DFT results

DFT (r2SCAN) run on NbNiAs (Pnma), (001) surface, 7.2 Å film finished: mean distance to the nearest neighbour = 2.425 Å, distance between the film's outermost nuclei = 5.907 Å, shortest distance between two atoms = 2.286 Å
DFT (PBEsol) run on TlCu3Se2, (100) film, about 14 Å thick, with Te for the outermost Se finished: mean distance to the nearest neighbour = 2.545 Å, height between the outermost atoms = 12.82 Å, distance from a replaced site to the nearest atom of the rest of the film = 2.562 Å
DFT (r2SCAN) run on intermetallic Ru2CuAl3 (#51), (100) surface plane, 10.4 Å film finished: mean distance to the nearest neighbour = 2.535 Å, distance between the film's outermost nuclei = 8.532 Å, shortest distance between two atoms = 2.510 Å
DFT (r2SCAN) run on Ca2Au2Al (C2/c), (100) surface, 9.8 Å film finished: mean distance to the nearest neighbour = 2.765 Å, distance between the film's outermost nuclei = 8.138 Å, shortest distance between two atoms = 2.584 Å